DFT results

Task: estimate the PET-OMat-S (machine-learned potential) result for YSc3InN5 (Cm).
Answer: average volume per atom 12 Å³/atom

Task: estimate the r²SCAN result for Zr5Al2C3 (R-3m).
Answer: average volume per atom 17 Å³/atom

Q: What does PBE+U give for Ga6Ni9YEu2 (P6/mmm)?
A: The average volume per atom is 16 Å³/atom.

Q: What does MACE-MPA-0 (machine-learned potential) give for GaAgNd2 (P4/mmm) (pressurized to 6 GPa)?
A: The average volume per atom is 24 Å³/atom.